A neutral missing Sc atom in perovskite VScO$_3$ was studied in r2SCAN meta-GGA, where its vacancy-induced change in total magnetic moment equals 1 μ_B. Within r2SCAN meta-GGA, a neutral Nb vacancy in Nb3Ru (P4/mmm) is found to have a vacancy-induced change in total magnetic moment of 0.00 μ_B. Within r2SCAN meta-GGA, a neutral missing Cd atom in trigonal ordered Hg$_{0.25}$Cd$_{0.5}$Zn$_{0.25}$O (P3m1) is found to have a vacancy-induced change in total magnetic moment of 0.00 μ_B. Within r2SCAN meta-GGA, a neutral O vacancy in BaNiO3 (R-3m) is found to have a vacancy-induced change in total magnetic moment of 2 μ_B. Within r2SCAN meta-GGA, a neutral O vacancy in PbB4O7 (Pmn21) is found to have a vacancy-induced change in total magnetic moment of 0.00 μ_B. Within r2SCAN meta-GGA, a neutral N vacancy in Ni13Pd4PtIn6N4 (Pmm2) is found to have a vacancy-induced change in total magnetic moment of -0.97 μ_B. Within r2SCAN+rVV10, a neutral missing Zn atom in trigonal Ga$_2$ZnGe$_2$Te$_2$S (P$\bar{3}$m1) is found to have a vacancy-induced change in total magnetic moment of 0.00 μ_B. Within r2SCAN meta-GGA, a neutral missing N atom in monoclinic Ti$_2$Hf$_2$N$_3$ (C2/m) is found to have a vacancy-induced change in total magnetic moment of 0.00 μ_B. A neutral missing Ni atom in CuAu-type PtNi was studied in r2SCAN meta-GGA, where its vacancy-induced change in total magnetic moment equals -0.61 μ_B. Within r2SCAN meta-GGA, a neutral O vacancy in Al4As6O21 (P-62c) is found to have a vacancy-induced change in total magnetic moment of 0.00 μ_B. Within r2SCAN meta-GGA, a neutral missing Zn atom in rhombohedral zinc monosulfide (R3m) is found to have a vacancy-induced change in total magnetic moment of 1.46 μ_B. Within r2SCAN+U, a neutral O vacancy in Ag8Ru8O27 (P-4m2) is found to have a vacancy-induced change in total magnetic moment of 2.09 μ_B. Within r2SCAN meta-GGA, a neutral missing N atom in cubic Nb$_6$Hf$_{20}$N$_{27}$ (Fm$\bar{3}$m) is found to have a vacancy-induced change in total magnetic moment of 0.00 μ_B. Within r2SCAN meta-GGA, a neutral missing Al atom in hexagonal AlSc$_4$N$_3$ (P6$_3$/mmc) is found to have a vacancy-induced change in total magnetic moment of 0.00 μ_B. Within r2SCAN meta-GGA, a neutral missing Pt atom in orthorhombic Pt$_3$Sb$_2$ (Ibam) is found to have a vacancy-induced change in total magnetic moment of 0.00 μ_B. Within r2SCAN+rVV10, a neutral Te vacancy in Ba4As2Te (Pnma) is found to have a vacancy-induced change in total magnetic moment of 0.00 μ_B. Within r2SCAN+rVV10, a neutral missing Te atom in triclinic Mo$_3$Li$_2$Te$_4$ (P$\bar{1}$) is found to have a vacancy-induced change in total magnetic moment of 0.00 μ_B. A neutral missing O atom in trigonal GeSi$_2$O$_6$ (P3$_2$) was studied in r2SCAN meta-GGA, where its vacancy-induced change in total magnetic moment equals 0.00 μ_B. Within r2SCAN meta-GGA, a neutral missing N atom in rhombohedral MgB$_{16}$N$_{16}$ (R3m) is found to have a vacancy-induced change in total magnetic moment of 1 μ_B. A neutral missing O atom in orthorhombic Be$_2$BO$_3$F (Pbca) was studied in r2SCAN meta-GGA, where its vacancy-induced change in total magnetic moment equals 0.00 μ_B. Within r2SCAN meta-GGA, a neutral missing O atom in triclinic Al$_{13}$Li$_{12}$O$_{26}$ (P$\bar{1}$) is found to have a vacancy-induced change in total magnetic moment of 0.00 μ_B. A neutral missing N atom in orthorhombic Nb$_2$N$_3$ (Pnma) was studied in r2SCAN meta-GGA, where its vacancy-induced change in total magnetic moment equals 0.00 μ_B. Within r2SCAN meta-GGA, a neutral O vacancy in LaNiO2 (P4/mmm) is found to have a vacancy-induced change in total magnetic moment of 0.85 μ_B. Within r2SCAN meta-GGA, a neutral missing O atom in trigonal MoSc$_2$O$_6$ (P321) (remark: unsure) is found to have a vacancy-induced change in total magnetic moment of 0.00 μ_B.